Calculated properties

r2SCAN+rVV10 run on stibnite (antimony trisulfide), (1 0 0) slab finished: ionization energy = 5.70 eV
DFT-r2SCAN run on orthorhombic KBaVO4(1 0 1) (No. 62) finished: ionization energy = 5.38 eV
DFT-r2SCAN run on triclinic HoSbO4(0 0 1) (No. 2) (remark: 4f levels left out) finished: ionization energy = 5.83 eV
r2SCAN+rVV10 run on hexagonal RbMgCl3 (rubidium magnesium chloride) (No. 194), (10-10) slab finished: ionization energy = 6.80 eV
DFT-r2SCAN run on wurtz-kesterite Li2ZnSnS4(0 1 0) finished: ionization energy = 6.50 eV
r2SCAN+rVV10 run on CdC4HO4N3·2H2O (P21/c), (100) surface finished: ionization energy = 6.71 eV
DFT-r2SCAN run on YNbO2(TeO3)2 (Cmce), (010) surface finished: ionization energy = 6.37 eV
DFT-r2SCAN run on monoclinic Ga4TiO8(2 0 -1) (No. 12) finished: ionization energy = 8.17 eV
r2SCAN+rVV10 run on CaAl2Si2-type BaCd2As2(10-11) finished: ionization energy = 3.84 eV
DFT-r2SCAN run on rhombohedral ZnInAsSe(11-20) (No. 160) finished: ionization energy = 5.40 eV
r2SCAN+rVV10 run on CdZn3Te4 (I-42m), (102) surface finished: ionization energy = 5.43 eV
DFT-r2SCAN run on cubic titanium disulfide(1 0 0) (No. 227) finished: ionization energy = 6.04 eV
r2SCAN+U run on triclinic Zn5O2(AsO4)2(1 1 0) (No. 2) finished: ionization energy = 6.87 eV
r2SCAN+rVV10 run on RbCuTe3 (P21/c), (001) surface finished: ionization energy = 2.67 eV
r2SCAN+rVV10 run on orthorhombic Al5O6(BO3) (No. 36), (0 1 0) slab finished: ionization energy = 7.48 eV
DFT-r2SCAN run on rhombohedral BaCa6O(PO4)4(11-20) (No. 166) finished: ionization energy = 3.78 eV
DFT-r2SCAN run on monoclinic SrAl4O7 (strontium dialuminate) (No. 15), (1 0 0) slab finished: ionization energy = 5.48 eV
DFT-r2SCAN run on PbTi(BO3)2 (R-3), (0001) surface finished: ionization energy = 5.31 eV
DFT-r2SCAN run on KCdGeAs2 (P-1), (100) surface finished: ionization energy = 2.70 eV
DFT-r2SCAN run on SnNb2O6 (C2/c), (100) surface finished: ionization energy = 5.45 eV
r2SCAN+rVV10 run on monoclinic Y2RuO6(1 0 -2) (No. 14) finished: ionization energy = 6.31 eV
DFT-r2SCAN run on KTaO3 (Pm-3m), (100) surface finished: ionization energy = 4.65 eV
DFT-r2SCAN run on Ag2HgGeO4 (Fmm2), (100) surface finished: ionization energy = 6.22 eV
r2SCAN+rVV10 run on chalcopyrite BeSiAs2(1 1 0) finished: ionization energy = 5.46 eV
r2SCAN+D4 run on triclinic AgBi2F12(0 0 1) (No. 2) finished: ionization energy = 9.93 eV
r2SCAN+rVV10 run on ZrSnO3 (R-3), (0001) surface finished: ionization energy = 5.27 eV
DFT-r2SCAN run on Ce3GeO8 (I-42m), (102) surface finished: ionization energy = 6.30 eV
r2SCAN+rVV10 run on trigonal LaRhI(0001) (No. 164) finished: ionization energy = 4.83 eV
r2SCAN+rVV10 run on trigonal Bi2Mg4O9(0001) (No. 165) finished: ionization energy = 6.15 eV
r2SCAN+rVV10 run on orthorhombic dicalcium germanide(0 0 1) finished: ionization energy = 2.72 eV
r2SCAN+rVV10 run on orthorhombic BaB2Se6(0 0 1) (No. 64) finished: ionization energy = 5.81 eV
DFT-r2SCAN run on scheelite-type lanthanum arsenate(0 0 1) finished: ionization energy = 7.19 eV